Calculated properties

1. Nb3IrPt2 in P4/mmm: DFT-PBEsol density of states within about 0.2 eV of the Fermi energy 0.658 states/eV per atom, Hill-averaged shear modulus GH 126.7 GPa, E_Hill 327.4 GPa, elastic stiffness c11 481.1 GPa, elastic stiffness c12 113.8 GPa, elastic stiffness c13 177.3 GPa
2. W5Mo4 in I4/mmm, (100)-plane biaxial strain: -1%: DFT-PBEsol density of states within about 0.2 eV of the Fermi energy 0.518 states/eV per atom, strain energy per atom 5.852 meV/atom, average in-plane stress (tensile positive) -6.071 GPa
3. TaAlPt3 in Cmcm, constrained to the TaAlRu3 lattice: DFT-PBEsol density of states within about 0.2 eV of the Fermi energy 0.433 states/eV per atom
4. ZrMnAu4 in C2/m: optPBE-vdW density of states within about 0.2 eV of the Fermi energy 0.434 states/eV per atom, DOS spin polarization near EF 15.84 %, maximum site-projected spin moment 3.990 μ_B
5. LaAg2GeSi in I4mm: DFT (LDA) density of states within about 0.2 eV of the Fermi energy 0.266 states/eV per atom
6. V2Al in Cmcm: vdW-DF-cx density of states within about 0.2 eV of the Fermi energy 0.886 states/eV per atom
7. Hf2Mo3Pt in R-3m: DFT-PBEsol density of states within about 0.2 eV of the Fermi energy 0.908 states/eV per atom, Hill-averaged shear modulus GH 74.37 GPa, E_Hill 200.3 GPa, elastic stiffness c11 321.6 GPa, elastic stiffness c12 190.0 GPa, elastic stiffness c13 145.5 GPa
8. infinite-layer SrCuO2, +2.25% [110]/[001] shear strain: DFT (r2SCAN) density of states within about 0.2 eV of the Fermi energy 0.173 states/eV per atom, average vF 6.939 10⁵ m/s, strain energy per atom 1.143 meV/atom, τ_shear 1.238 GPa
9. Ni3AgN in Pm-3m: TM density of states within about 0.2 eV of the Fermi energy 0.910 states/eV per atom, DOS spin polarization near EF -23.98 %, maximum site-projected spin moment 0.240 μ_B
10. TiIrGe in F-43m: hybrid DFT (HSE06) density of states within about 0.2 eV of the Fermi energy 1.194 states/eV per atom, average vF 2.768 10⁵ m/s
11. ScInO in R-3m: DFT (r2SCAN) density of states within about 0.2 eV of the Fermi energy 0.335 states/eV per atom, Drude plasma energy ħω_p averaged over directions 4.576 eV, intraband plasma frequency ωp (E ∥ ab) 5.485 eV, free-carrier plasma energy in the c direction 1.622 eV, bulk resistivity × MFP, directional mean 17.38 10⁻¹⁶ Ω m², bulk resistivity × MFP, basal plane 13.24 10⁻¹⁶ Ω m²
12. Ta3Ru in Fm-3m: r²SCAN+rVV10 density of states within about 0.2 eV of the Fermi energy 0.589 states/eV per atom, average vF 5.222 10⁵ m/s
13. RuRh3 in P4/mmm: hybrid DFT (HSE06) density of states within about 0.2 eV of the Fermi energy 0.885 states/eV per atom, average vF 6.536 10⁵ m/s
14. TiNbIn in I4mm, constrained to the HfNbIn lattice: DFT-PBEsol density of states within about 0.2 eV of the Fermi energy 1.279 states/eV per atom, average vF 2.270 10⁵ m/s, Drude plasma energy ħω_p averaged over directions 3.309 eV, intraband plasma frequency ωp (E ∥ ab) 3.638 eV, free-carrier plasma energy in the c direction 2.526 eV, bulk resistivity × MFP, directional mean 12.16 10⁻¹⁶ Ω m²
15. NbVAl in Imma: DFT (LDA) density of states within about 0.2 eV of the Fermi energy 0.947 states/eV per atom
16. Ti2Co in I4/mmm: r²SCAN+SOC density of states within about 0.2 eV of the Fermi energy 0.769 states/eV per atom, maximum site-projected spin moment 1.237 μ_B, maximum absolute local orbital moment 0.038 μ_B
17. Au3PS4 in P-43m: DFT (LDA) density of states within about 0.2 eV of the Fermi energy 0.149 states/eV per atom
18. LuScZnIn in I4/mmm: hybrid DFT (HSE06) density of states within about 0.2 eV of the Fermi energy 0.513 states/eV per atom
19. gupeiite (Fe3Si), uniaxially strained by -2.4% along [110]: rMS-RPBEl density of states within about 0.2 eV of the Fermi energy 0.750 states/eV per atom, average vF 2.757 10⁵ m/s, DOS spin polarization near EF -9.88 %, maximum site-projected spin moment 2.533 μ_B, strain energy per atom 6.118 meV/atom, axial stress under uniaxial loading (tensile positive) -5.912 GPa; vs experiment: unstrained Fe3Si (DO3, Fm-3m): ordered moment 2.3 μB (for Fe, B site, neutron diffraction)
20. SrCu3Zn2 in P6/mmm: r²SCAN+rVV10 density of states within about 0.2 eV of the Fermi energy 0.319 states/eV per atom
21. Ti3NbAl2 in P-3m1: DFT (LDA) density of states within about 0.2 eV of the Fermi energy 0.961 states/eV per atom
22. Ge2Sn in P4/nmm: hybrid DFT (HSE06) density of states within about 0.2 eV of the Fermi energy 0.406 states/eV per atom
23. Hf3S2Se2Te2 in P3m1, -2.25% biaxial strain in the (0001) plane: DFT (LDA) density of states within about 0.2 eV of the Fermi energy 0.248 states/eV per atom
24. LaYCuZn in F-43m, on the lattice of LaYAgZn: DFT (LDA) density of states within about 0.2 eV of the Fermi energy 1.042 states/eV per atom, average vF 3.071 10⁵ m/s